Au3Cu2 (space group R-3m, No. 166) by WC => calculated bandgap energy 0.00 eV
ordered In0.6Ga0.4Bi (space group P4/mmm, No. 123) by PBEsol => formation energy per atom 0.05 eV atom⁻¹
Cu2CoAl4 (space group P4/mmm, No. 123) by PBEsol => compression modulus 132 GPa
Cd2Mg4S5Se (space group P3m1, No. 156) by MS0 => directional harmonic mean hole mass ⟨1/mh*⟩⁻¹ 0.498 m_e
Cs2TeI6 (space group Fm-3m) by N12 => minimum optical phonon frequency ω_min at the Γ point (imaginary modes negative) 14.87 1/cm, ε∞ (isotropic average) 4.801, n_avg (long-wavelength limit, mean over directions) 2.191, signed birefringence (nε − nω) 0.000
K2LaReN4 (space group I-4) by TM (remark: doubtful: it includes the strain energy of another functional's geometry) => formation energy per atom -0.54 eV atom⁻¹
Ta2PdPtGe2 (space group Pmc21, No. 26) by SG4 => formation energy per atom -0.51 eV atom⁻¹
Ge3Se2S (space group Amm2, No. 38) by rev-vdW-DF2 (remark: without LO-TO splitting) => top zone-centre optical mode 271 1/cm